{"compound": "tetragonal Al₂Co₅Ti₃", "space_group": "P4/mmm", "method": "AM05", "electronic density of states near the Fermi level (within about 0.2 eV) [states/eV per atom]": 0.822, "spin polarization around the Fermi energy [%]": 11.36, "max. atomic spin moment ms [μ_B]": 0.858}